When GaB2N2P (P3m1, no. 156) is calculated with r2SCAN+SOC, the ΔHf is -0.47 eV per atom.

When Hf3MoN4 (P-6m2, no. 187) is calculated with PET-OMAD-S (machine-learned potential), the ΔHf is -1.49 eV per atom.

When chalcopyrite LiGaSe2 is calculated with DFT-PBEsol, the ΔHf is -0.88 eV per atom.

We ran DFT-PBEsol on TiRuCN (P4/mmm) and found that its ΔHf is -0.28 eV per atom.

We ran PET-OMat-S (machine-learned potential) on LaAlGe (P4/nmm, no. 129) and found that its ΔHf is -0.50 eV per atom.

When Cu3AgBr4 (Pm-3m, no. 221) is calculated with DFT-r2SCAN, the ΔHf is -0.31 eV per atom.

We ran DFT-PBE on D022-TiGa3 (I4/mmm, no. 139) and found that its ΔHf is -0.37 eV per atom.

When HfSiC2 (P3m1, no. 156) is calculated with PET-OMat-S (machine-learned potential), the ΔHf is -0.08 eV per atom.

When SbAuPdSn (P3m1, no. 156) is calculated with DFT (LDA), the ΔHf is -0.35 eV per atom.

We ran DFT (LDA) on In2GaAlAs4 (P-42m, no. 111) and found that its ΔHf is -0.29 eV per atom.

When Zn3In2 (R-3m, no. 166) is calculated with PET-OMAD-S (machine-learned potential), the ΔHf is 0.09 eV per atom.

When BeTaSi (P63/mmc) is calculated with DFT-PBEsol, the ΔHf is -0.32 eV per atom.

We ran DFT-PBEsol on TaNbP2 (P-6m2) and found that its ΔHf is -1.06 eV per atom.

We ran DFT-r2SCAN on TiHfC2 (P4/mmm, no. 123) and found that its ΔHf is -1.03 eV per atom.

We ran DFT (LDA) on Pd2GeSi (P4/mmm, no. 123) (remark: doubtful: it includes the strain energy of another functional's geometry) and found that its ΔHf is -0.34 eV per atom.

We ran MACE-MPA-0 (machine-learned potential) on Zr2Ir (I4/mcm) and found that its ΔHf is -0.66 eV per atom.

We ran SevenNet-l3i5 (machine-learned potential) on RbO3Cl (R3m) (remark: doubtful: it relaxed to a cell whose proportions differ from the given one's by over 8%) and found that its ΔHf is -0.74 eV per atom. Experiment gives it a formation enthalpy of -392.4 kJ/mol (298 K).

When xenotime YPO4 is calculated with DFT-PBE, the ΔHf is -2.99 eV per atom.

When TiMoN2 (P63/mmc, no. 194) is calculated with RPBE, the ΔHf is -0.97 eV per atom.

When TaTi2C2N (P-3m1) is calculated with DFT (LDA) (remark: doubtful: it includes the strain energy of another functional's geometry), the ΔHf is -1.28 eV per atom.

When Cd2MgS3 (I-4m2, no. 119) is calculated with DFT-PBEsol, the ΔHf is -0.88 eV per atom.

When Zr3TiC4 (Pm-3m, no. 221) is calculated with MS2 (remark: doubtful: it includes the strain energy of another functional's geometry), the ΔHf is -0.85 eV per atom.

We ran DFT-PBE on NbAlN2 (P3m1) (remark: doubtful: it includes the strain energy of another functional's geometry) and found that its ΔHf is -0.92 eV per atom.

We ran DFT-r2SCAN on Ti2CGe MAX phase (P63/mmc, no. 194) and found that its ΔHf is -0.93 eV per atom.